We ran GGA-PBEsol on ZnScTlSSe3 in P1, No. 1 and found that its bulk modulus K is 27 GPa. As measured, AuCu (fcc, Fm-3m) has a Young's modulus of 102.97 GPa (polycrystal). When AuCu in P-6m2 is calculated with GGA-PBEsol, the electronic density of states near the Fermi level (within about 0.2 eV) is 0.301 states/eV per atom, the average v_F is 11.08 10⁵ m/s, the isotropic shear modulus μ (Hill approximation) is 38.57 GPa, the Hill-averaged Young's modulus is 107.5 GPa, the elastic modulus C11 is 207.8 GPa and the elastic modulus C12 is 160.6 GPa. We ran vdW-DF-C09 on TiSnPtS6 in R3, No. 146 (biaxially strained by +2.4% in the (0001) plane) (remark: doubtful: the cells may differ in a second way, such as a distortion that only some of them made, so their differences needn't come from the stated change) and found that its lowest zone-center optical phonon frequency (negative if imaginary) is 60.22 1/cm. We ran MACE-MPA-0 (machine-learned potential) on NbCoP in P-62m, No. 189 and found that its ΔH_f is -0.88 eV per atom.